First-principles data

## Ge4Se3S [P-1], interstitial Ti atom, ordered phase of the alloy
HSE06 results
remark: a lower state may be missing; this method missed its lab check
upper limit of the stable charge-state range: 3 e